| crystal | space group | method | volume [Å3/atom] |
|---|---|---|---|
| chalcopyrite-type ZnSnSb2 | - | HISS | 31.1 |
| Y3Zr3Sb2As4 | P-1 | DFT (PBEsol) | 23.0 |
| ScIn5N6 (scandium indium nitride) | P-4m2 | r2SCAN meta-GGA | 15.5 |
| ScNbRh4 intermetallic | F-43m | HSE06 hybrid DFT | 15.6 |